DFT results

- CSi5 in Imm2: LDA calculated energy gap 0.0 eV
- AgCdInS3 in Cm: HISS+SOC calculated energy gap 1.8 eV
- AlCo3Ge2 in P6/mmm: HSE calculated energy gap 0.0 eV
- NaLiH4O2BrI in Pm, at 4 GPa: PBEsol+D3(BJ) calculated energy gap 4.2 eV